DFT results

Within PBEsol, SrInSn4 [Immm] is found to have a Debye temperature (elastic) of 190.8 K.

Within BEEF-vdW, the neutral Ga vacancy (V_{Ga}) (site 2 of 3) in HfFe₆Ga₆ [Immm, no. 71] (26-atom simulation cell, with respect to the elemental phases) (remark: doubtful: it includes the strain energy of another functional's geometry) is found to have a formation energy E_f of 2.34 eV.